{"compound": "a-InGaZnO (In:Ga:Zn = 2:1:2)", "system": "In atom (bonded to 6 O; 3.66 Å from the defect) at an O vacancy holding one H (charge +1; as H on metal; the missing O was bonded to 1 Ga and 3 Zn; nearest metals Zn at 2.0 Å, Zn at 2.2 Å, Ga at 2.3 Å, Zn at 2.7 Å and Zn at 3.3 Å)", "method": "DFT-r2SCAN", "remark": "such values missed their lab check, which had only other elements; a learned potential made the glass", "¹¹⁵In C_Q [MHz]": 196, "η_Q": 0.85}